- Hg6Zn3TeS5Se3 (P1, No. 1), small pair separation: Stillinger-Weber (force field) energy of the pair relative to the two isolated defects -0.080 eV